{"compound": "RhTaTe4", "system": "sheet", "method": "LDA", "workfunction [eV]": 4.75}
{"compound": "GeSi2", "space_group": "Cm", "system": "-2% uniaxial strain parallel to [100]", "method": "HSE06@PBE", "calculated lowest direct bandgap [eV]": 0.937}
{"compound": "Hf2FeNaO6", "space_group": "I-42m", "method": "GGA-PBEsol", "remark": "not the ground state; doubtful: the gap is so narrow that the bands may be inverted", "electron band mass [m₀]": 1.27}
{"compound": "NiPd", "space_group": "R-3m", "method": "LDA", "density of states within about 0.2 eV of the Fermi energy [states/eV per atom]": 1.637, "⟨v_F⟩ [10⁵ m/s]": 2.905, "spin polarization P close to the Fermi level [%]": -70.79, "maximum local spin moment [μ_B]": 0.759}
{"compound": "TaFeCa2O6", "space_group": "P4/mmm", "method": "GGA-PBEsol", "magnetization M [μ_B/atom]": 0.27}
{"compound": "TaVNb2O10", "space_group": "Cm", "system": "at 5 GPa", "method": "GGA-PBEsol", "average volume per atom [Å3/atom]": 12.5}
{"compound": "Zr2SeTe3", "space_group": "P-6m2", "system": "ordering with P3m1 symmetry, 15% of pairs unlike", "method": "PET-OMat-S (machine-learned potential)", "remark": "doubtful: it includes the strain energy of another functional's geometry", "total energy with respect to the P3m1 configuration with 20% unlike-atom pairs [meV per atom]": 8.155}
{"compound": "Rh2Ni", "space_group": "Immm", "method": "GGA-PBEsol", "crystal density [g/cm3]": 11.59, "average nearest-neighbor distance ⟨d_NN⟩ [Å]": 2.578, "a-axis length [Å]": 2.661, "lattice parameter b [Å]": 3.647, "lattice parameter c [Å]": 7.812, "average of the 12 shortest interatomic distances from the Rh site [Å]": 2.616}